DFT results

| compound | case | functional | remark | result |
|---|---|---|---|---|
| adsorbed SiH₃CH₃ splitting into adsorbed CH₃ and adsorbed SiH₃ on the Si-terminated (111) facet of CoSi₂, precovered with 6.3 CH₂CHCH₂ nm⁻² | 1.12 nm² cell | RPBE//rev-vdW-DF2 | the barrier may be too high, as the path starts above the reactants' lowest state; a structure isn't fully relaxed; the surface itself rearranges; the layer rearranges into a higher form than its reference, and a lower one may exist; the search may have missed a lower arrangement of the layer; the barrier may be too low, as DFT didn't follow the whole path | energy of the transition state relative to the gas-phase reactant 4.20 eV |
| the reaction Co(CO)3(NO)* → Co(CO)2(NO)* + CO* on Co/Si-terminated CoSi(100) precovered with 20.5 Co per nm² | 1.17 nm² cell | r2SCAN+rVV10//rev-vdW-DF2 | the same calculation in rev-vdW-DF2 missed its lab check on clean surfaces' barriers; the energy of spin polarization is rev-vdW-DF2's; the slab's lower magnetic state isn't used; the top lies below the separated reactants or products | energy of the transition state relative to the gas-phase reactant -4.80 eV |
| Rh(acac)3* -> Rh(acac)2* + acac* on Rh(211), NH precoverage 5.6 per nm² | 1.78 nm² cell, acac: acetylacetonate | optB88-vdW//rev-vdW-DF2 | the same calculation in rev-vdW-DF2 missed its lab check on clean surfaces' barriers; any barrier to entering the layer is left out; DFT didn't follow the whole path | energy of the transition state relative to the gas-phase reactant -0.40 eV |
| bond-breaking step HCHO* → CH₂* + oxygen adatom on ruthenium (0001) with a preadsorbed C₂H₅ density of 5.9 nm⁻² | 1.02 nm² cell | rev-vdW-DF2 | this method missed its lab check on clean surfaces' barriers; any barrier to entering the layer is left out | energy of the transition state relative to the gas-phase reactant 0.09 eV |
| reaction Ir(EtCp)(chd)* → Ir(cyclo[C(CHCH3)CHCHCHCH])(chd)* + H* on Ir(211) precovered with 7.7 NH per nm² | 1.82 nm² cell, chd: 1,3-cyclohexadiene | optB88-vdW//rev-vdW-DF2 | the same calculation in rev-vdW-DF2 missed its lab check on clean surfaces' barriers | energy of the transition state relative to the gas-phase reactant -0.77 eV |
| formation of 2 N* from surface-bound N₂ on the (321) facet of Mo with NH already adsorbed at an areal density of 12.6 nm⁻² | 1.11 nm² cell | r2SCAN+rVV10//rev-vdW-DF2 | the same calculation in rev-vdW-DF2 missed its lab check on clean surfaces' barriers; the barrier may be too high, as the path starts above the reactants' lowest state; the layer rearranges into a higher form than its reference, and a lower one may exist; any barrier to entering the layer is left out | energy of the transition state relative to the gas-phase reactant 0.16 eV |
| reaction Ru(chd)(CO)3* → Ru(cyclo[CH2CHCHCHCHCH])(CO)3* + H* on Al-terminated RuAl(100) precovered with 1.2 chd per nm² | 1.61 nm² cell, chd: 1,3-cyclohexadiene | r2SCAN+rVV10//rev-vdW-DF2 | the same calculation in rev-vdW-DF2 missed its lab check on clean surfaces' barriers; any barrier to entering the layer is left out | energy of the transition state relative to the gas-phase reactant 0.09 eV |
| reaction AlH3(N(CH3)3)* → AlH3* + N(CH3)3* on Al/Sc-terminated Al3Sc(111) precovered with 3.4 N(CH3)2 per nm² | 1.16 nm² cell | optB88-vdW//rev-vdW-DF2 | the same calculation in rev-vdW-DF2 missed its lab check on clean surfaces' barriers; the layer rearranges into a higher form than its reference, and a lower one may exist; only an estimate, as no saddle converged | energy of the transition state relative to the gas-phase reactant -0.12 eV; energy of the transition state less that on the clean surface, both relative to the gas 0.74 eV |
| surface reaction Al(CH₃)₂Cl* → Al(CH₃)₂* + Cl* over Al-terminated Al₃Ta(110) with a preadsorbed Cl density of 8.6 per nm² | 1.4 nm² cell | optB88-vdW//rev-vdW-DF2 | the same calculation in rev-vdW-DF2 missed its lab check on clean surfaces' barriers; the layer has a lower arrangement that the search missed; the surface itself rearranges; the layer rearranges into a higher form than its reference, and a lower one may exist; may include a further rebuilding of the surface | energy of the transition state relative to the gas-phase reactant 1.55 eV |
| reaction AlH(CH₃)₂* → Al(CH₃)₂* + H* on Al/Ni-terminated NiAl(110) precovered with 2.4 (Cp) per nm² | 1.64 nm² cell | optB88-vdW//rev-vdW-DF2 | the same calculation in rev-vdW-DF2 missed its lab check on clean surfaces' barriers; the layer rearranges into a higher form than its reference, and a lower one may exist; the search may have missed a lower arrangement of the layer; any barrier to entering the layer is left out | energy of the transition state relative to the gas-phase reactant -1.55 eV |
| Ta(CH₃)₃Cl₂* → Ta(CH₂)(CH₃)₂Cl₂* + H* on Ta-precovered, Si-terminated TaSi₂(101̄2) (17.7 Ta/nm²) | 1.53 nm² cell | r2SCAN+rVV10//rev-vdW-DF2 | the same calculation in rev-vdW-DF2 missed its lab check on clean surfaces' barriers; the layer has a lower arrangement that the search missed | energy of the transition state relative to the gas-phase reactant -5.16 eV; energy of the transition state less that on the clean surface, both relative to the gas -4.47 eV |
| reaction Ni(tmeda)Cl2* → Ni(tmeda)Cl* + Cl* on Ni/Si-terminated NiSi(111) precovered with 2.6 N(CH3)2 per nm² | 1.54 nm² cell, tmeda: tetramethylethylenediamine | r2SCAN+rVV10//rev-vdW-DF2 | the same calculation in rev-vdW-DF2 missed its lab check on clean surfaces' barriers; the barrier may be too high, as the path starts above the reactants' lowest state; any barrier to entering the layer is left out; may be bound too weakly, as this method favours another spin | energy of the transition state relative to the gas-phase reactant -0.14 eV |